First-principles data

- Zr5Sc3Pb8 (Cm): optB86b-vdW (remark: doubtful: it includes the strain energy of another functional's geometry) energy of mixing from ScPb and ZrPb in the Pnma structure -3.569 meV/atom